Simulation summary

clean (10-10) surface of GaN, N atom (bonded to 2 C and Sn, and to Ga of the surface; one of 2 alike) of intact adsorbed Sn(NMe2)4, 1.01 nm⁻² coverage by r2SCAN ΔSCF on r2SCAN+rVV10 geometries (remark: not checked against measurements) -> N 1s binding energy shift with respect to N bound to 2 C and one Sn in gas-phase TDMASn 0.17 eV, initial-state N 1s binding-energy shift vs. N bound to 2 C and Sn in gas-phase TDMASn 1.56 eV, final-state effect in the N 1s core-level binding energy shift with respect to N coordinated to 2 C and Sn in gas-phase TDMASn -1.39 eV